DFT results

K2NiF4 (I4/mmm), (001) surface, 6.5 Å film by HSE (remark: not the ground state) => electron affinity χ 0.63 eV
K₂TlVSe₄(100) slab (I4̄2m), 7.8 Å slab by DFT-LDA => electron affinity χ 4.38 eV